| Formula | Space group | Case | Theory | Remark | Result |
|---|---|---|---|---|---|
| tetragonal NaTlCl₄ | I4₁/a | - | PET-OMAD-S (machine-learned potential) | - | Voigt–Reuss–Hill shear modulus 3.67 GPa; E_VRH 10.28 GPa; elastic stiffness constant C11 30.68 GPa; elastic stiffness constant C12 16.68 GPa; elastic stiffness constant C13 11.27 GPa; elastic stiffness constant C33 19.45 GPa |
| monoclinic La₂ScInO₆ | P2₁/c | tin-on-indium substitution, 1/4 substitution | PBEsol | - | ΔE_sub 1.40 eV |
| orthorhombic Cu₂ZnGeS₂Te₂ | Fmm2 | bismuth-on-germanium substitution, 1/4 substitution | HSEsol | - | DOS within ~0.4 eV of EF 0.209 states/eV per atom |
| tetragonal Sc₂MoO₆ | I4̄2m | - | mBJ | - | computed energy band gap 4.02 eV |
| monoclinic CaMg₃Zn(010) surface | P2₁/m | film thickness 6.4 Å | BEEF-vdW | doubtful | DOS within ~0.2 eV of EF 0.570 states/eV per atom |
| tetragonal RbMnP | P4/nmm | neutral phosphorus vacancy, 24-atom supercell | PBEsol | doubtful: the run may have ended in a false, metastable or unconverged electronic or spin state | DOS within ~0.4 eV of EF 0.752 states/eV per atom; degree of spin polarisation around EF -37.11 %; net spin magnetisation per cell 15.72 Bohr magnetons; maximum atom-resolved spin moment 2.430 Bohr magnetons |
| NiSe | R-3m | Cu substituting for Ni, 1 in 14 | r2SCAN | - | DOS within ~0.4 eV of EF 0.732 states/eV per atom |
| ScHfTaO6 | P42nm | (100) surface, 4.8 Å film | HSE06 | - | computed energy band gap 5.62 eV |